Simulation summary

When bayerite (H3AlO3) is calculated with PBE+D3(BJ), the mean atomic volume is 7.2 A^3/atom.